First-principles data

InGaZnO$_{4}$ (amorphous, low density, 5.53 g/cm³), O atom (neighbours Ga at 1.86 Å (which has 4 O), Zn at 2.01 Å (3 O), Zn at 2.04 Å (4 O), In at 2.56 Å (6 O); 2.45 Å from the defect) at an O vacancy (charge +2; the missing O was bonded to 2 Ga and 2 Zn; nearest metals Zn at 2.1 Å, Ga at 2.3 Å, Ga at 2.4 Å, Zn at 2.4 Å and Ga at 2.9 Å), 1 eV broadening applied, energy calibrant: measured ZnO peak
functional: r2SCAN with half a core hole
remark: such values missed their lab check; a learned potential made the glass
onset of the O K-edge absorption (where the cross-section reaches 0.25 Mb): 531.51 eV
centroid of the O K-edge absorption (over 528 to 548 eV): 538.61 eV
peak energy of the O K-edge absorption (1st of 3 peaks): 534.7 eV
peak energy of the O K-edge absorption (2nd of 3 peaks): 539.0 eV
peak energy of the O K-edge absorption (3rd of 3 peaks): 544.0 eV

amorphous In-Ga-Zn-O (In:Ga:Zn = 2:3:1), O atom (neighbours Ga at 1.94 Å (which has 5 O), Zn at 1.99 Å (4 O), In at 2.15 Å (6 O)), undefected host, quenched structure no. 5, broadening width 1 eV, energies corrected to reproduce the experimental peak in ZnO
functional: LAK with a full core hole on r2SCAN geometries
remark: such values missed their lab check; a learned potential made the glass
onset of the O K-edge absorption (where the cross-section reaches 0.25 Mb): 531.45 eV
centroid of the O K-edge absorption (over 528 to 548 eV): 538.64 eV
peak energy of the O K-edge absorption (1st of 2 peaks): 533.9 eV
peak energy of the O K-edge absorption (2nd of 2 peaks): 538.4 eV

amorphous In-Ga-O with In:Ga = 1:2, O atom (neighbours Ga at 1.80 Å (which has 4 O), Ga at 1.87 Å (5 O), In at 2.19 Å (6 O); 2.49 Å from the defect) at an O vacancy (charge +2; the missing O was bonded to 2 In and 2 Ga; nearest metals In at 2.1 Å, Ga at 2.4 Å, Ga at 2.5 Å, In at 2.5 Å and Ga at 3.6 Å), 1 eV broadening applied, energy calibrant: measured ZnO peak
functional: LAK with a full core hole on r2SCAN geometries
remark: such values missed their lab check; a learned potential made the glass
onset of the O K-edge absorption (where the cross-section reaches 0.25 Mb): 532.05 eV
centroid of the O K-edge absorption (over 528 to 548 eV): 538.75 eV
peak energy of the O K-edge absorption (1st of 3 peaks): 533.3 eV
peak energy of the O K-edge absorption (2nd of 3 peaks): 535.0 eV
peak energy of the O K-edge absorption (3rd of 3 peaks): 539.9 eV

amorphous Ga-Zn oxide (Ga:Zn = 2:1), O atom (of a hydroxyl; neighbours Ga at 1.84 Å (which has 4 O), Zn at 2.00 Å (4 O); H at 0.973 Å; 0.97 Å from the defect) at interstitial H (charge +1; as a hydroxyl; nearest metals Ga at 2.5 Å, Zn at 2.6 Å, Ga at 3.2 Å, Zn at 3.3 Å and Ga at 3.3 Å), 1 eV broadening, energy scale calibrated to ZnO's measured peak
functional: LAK with a full core hole on r2SCAN geometries
remark: such values missed their lab check; a learned potential made the glass; includes a lasting rearrangement of the glass
onset of the O K-edge absorption (where the cross-section reaches 0.25 Mb): 533.91 eV
centroid of the O K-edge absorption (over 528 to 548 eV): 539.35 eV
peak energy of the O K-edge absorption (the only peak): 537.5 eV